ScPd5Ag2 [I4/mmm, no. 139]
functional: r2SCAN
average partial charge on scandium by Bader partitioning: 1.67 e
average partial charge on palladium by Bader partitioning: -0.38 e
average partial charge on silver by Bader partitioning: 0.11 e